{"formula": "Na3Ru4O12", "sg": "R-3", "case": "element: H", "xc": "DFT-r2SCAN", "mean hydrogen binding energy at interstitial sites [eV]": 1.73, "ΔV/V_0 on H insertion [%]": -0.8, "hydrogen atoms accommodated per host formula unit": 1}